Calculated properties

| Formula | Symmetry | System | lab value | Theory | Result |
|---|---|---|---|---|---|
| tetragonal LaCu2AsP | I4mm | - | - | DFT-PBEsol | volume 17.2 A^3/atom |
| monoclinic MgB2SeS3 | Cm | - | - | DFT-PBEsol | B_0 39 GPa |
| tetragonal MoPdZn2 | P4/mmm | using the NbPdZn2 cell parameters | - | DFT-HSE06 | DOS within ~0.2 eV of E_F 0.441 states/eV per atom; mean magnitude of the group velocity on the Fermi surface 5.503 10⁵ m/s |
| Na2InBiI6 | R3 | - | - | DFT-PBEsol | θ_D from elastic constants 94.10 K |
| cubic YAlF6 | Fm-3m | - | - | DFT-r2SCAN | a-axis lattice constant 7.950 Å; D_calc 3.039 g/cm³; ⟨d_NN⟩ 1.850 Å |
| AlB3NAs3 | Pm | - | - | DFT-r2SCAN | mean bond length between the N site and its 4 nearest neighbours 1.654 Å |
| Gd2S3-type Sc2O3 | Pnma | - | Sc2O3 (Ia-3): electronic permittivity = 4 (square of refractive index), refractive index = 1.88 (at 550 nm) | r2SCAN+D3(BJ)-ATM | frequency of the lowest Γ-point optical mode (negative values denote imaginary frequencies) 98.74 cm-1; mean electronic dielectric constant ε_∞ 5.155; directionally averaged long-wavelength refractive index 2.270 |
| tetragonal TaNb2C2 | P4/mbm | - | - | PET-OMat-S (machine-learned potential) | B_0 251 GPa |
| trigonal Ga4B2PSb5 | P3m1 | - | - | DFT-r2SCAN | volume 23.7 A^3/atom |
| La2Rh3Ge | R-3m | - | - | DFT-PBEsol | bulk resistivity at room temperature 28.5 uOhm cm |
| trigonal MgCd4ZnTe6 | P3m1 | - | - | DFT-r2SCAN | calculated E_gap 1.34 eV |
| rhombohedral Sn3Si4Ge7 | R3m | - | - | PET-MAD-S 1.6 (machine-learned potential) | E_f 0.07 eV/atom |